DFT results

[r2SCAN+rVV10] CrTa2S6 (C2/m): hole mass (along b) = 0.13 m_e, hole mass (at 4° from a) = 12 m_e, hole mass (at 4° from the normal to the ab plane) = 47 m_e